Calculated properties

OSG (SiCOH) with a Si-CH2-Si to Si-O-Si ratio of 1:3 (Si32C16O48H32 cell), one NH3 molecule, at the bottleneck of one simulation cell, centered 1.92 Å from the nearest atom of the unperturbed glass, shortest guest–host contact H···H 1.93 Å
functional: PBE0-D3(BJ) on r2SCAN+rVV10 geometries
remark: not checked against measurements; the glass is a bond-switching model; a lower path may be missing; the top is approximate, as no saddle converged
gas permeation barrier, taken as the maximum insertion energy along the easiest path through the glass with respect to the free gas: 0.59 eV
diffusion barrier (highest point on the lowest-barrier path through the glass, relative to the lowest-energy site): 1.09 eV

amorphous SiBCN with 8% H (modelled as Si28B24N54C8H10), one CO2 molecule, at one cell's bottleneck, in a ring of 5 Si, 4 B, 1 C and 8 N atoms, centred 1.32 Å from the nearest atom of the undisturbed glass, closest contact O to H 2.04 Å
functional: r2SCAN+rVV10
remark: not checked against measurements; the glass is a bond-switching model; for the intact gas, which may also react with the glass
gas permeation barrier, taken as the maximum insertion energy along the easiest path through the glass with respect to the free gas: 0.73 eV
diffusion barrier (highest point on the lowest-barrier path through the glass, relative to the lowest-energy site): 1.29 eV
zero-point energy correction to the permeation barrier: 0.03 eV

SiO2 with an amorphous structure, one H2O molecule
functional: PBE0-D3(BJ) on r2SCAN+rVV10 geometries
remark: the same calculation in r2SCAN+rVV10 missed its lab check on average over such films; a learned potential made the glass; in some cells what the saddle joins is unconfirmed, or the barrier is only a lower bound for its path, or the gas only turns or shifts at the saddle, or one of the path's saddles is unconfirmed, so the barrier may be too low, or the top is approximate, as no saddle converged, or a lower path may be missing
median Ea for permeation (highest transition state on the easiest route through the glass vs. the free gas, n = 5 cells): 0.21 eV
median percolation barrier for diffusion through 5 glass cells, each measured from its deepest site: 0.60 eV

hydrogenated amorphous SiCN with 39 atomic percent hydrogen (simulated as Si36N22C28H54), one H2 molecule
functional: PBE0-D3(BJ) on r2SCAN+rVV10 geometries
remark: not checked against measurements; the glass is a bond-switching model; in some cells what the saddle joins is unconfirmed, or the top is approximate, as no saddle converged
median Ea for permeation (highest transition state on the easiest route through the glass vs. the free gas, n = 5 cells): 0.07 eV
median percolation barrier for diffusion through 5 glass cells, each measured from its deepest site: 0.22 eV